Calculated properties

With r2SCAN+rVV10, we obtain for Li4RhH5 (I4/m) a bulk modulus B of 52 GPa. With r2SCAN, we obtain for TbNi4B (P6/mmm) a bulk modulus B of 175 GPa. Calculations on CmSiO$_4$ (No. 141) with r2SCAN yield a bulk modulus B of 144 GPa. Calculations on In$_3$Si$_4$S$_3$ (No. 164) with r2SCAN+rVV10 yield a bulk modulus B of 42 GPa. Calculations on BaTe$_4$ (No. 14) with r2SCAN yield a bulk modulus B of 24 GPa. With r2SCAN+rVV10, we obtain for RaZn3O4 (P3121) a bulk modulus B of 118 GPa. With r2SCAN+rVV10, we obtain for Na$_2$AgSb (No. 63) a bulk modulus B of 28 GPa. With r2SCAN, we obtain for Rb$_2$Cu$_2$HfTe$_4$ (No. 132) a bulk modulus B of 25 GPa. Calculations on CdSe$_2$ (No. 61) with r2SCAN+rVV10 yield a bulk modulus B of 58 GPa. With r2SCAN, we obtain for Hf$_2$Al$_4$C$_5$ (No. 166) a bulk modulus B of 198 GPa. With r2SCAN+rVV10, we obtain for Ag$_2$MgSn$_2$Cl$_8$ (No. 2) a bulk modulus B of 26 GPa. Calculations on ScGeTe (No. 129) with r2SCAN+rVV10 yield a bulk modulus B of 71 GPa.